Calculated properties

compound  case  method  remark  core-level C 1s binding-energy shift (relative to C bonded to 3 F and C in gaseous CF3COOH) [eV]
Si(100)-p(2×2) (clean, buckled dimers)  C atom (in C2F3O2; bonded to 3 F and C) of reacted CF3COOH (split into C2F3O2 (on Si) and H (on Si)), coverage 0.85 per nm²  PBEsol ΔSCF on r2SCAN+rVV10 geometries  not checked against measurements; other products may be lower; less sure, as electrons probably drifted into a level that the hole pulls down  -2.58